{"formula": "α-cristobalite SiO2(101) with 4.9 single silanols per nm²", "case": "band of the rock of CH3 bonded to Si (mixed with the antisymmetric Si-C stretch of CH3 bonded to Si; the 3rd highest in wavenumber of 3 such; one mode per cell) at the reacting site before the step O-SiMe3* + BCl3 → O-BCl2* + SiMe3Cl (earlier: SiMe3(NMe2) binds at O-H and loses NMe2 as HNMe2), 1.6 nm² cell", "xc": "rev-vdW-DF2", "remark": "not checked against measurements", "integrated IR absorption intensity per cell, polarised along the surface normal [km/mol]": 0.8}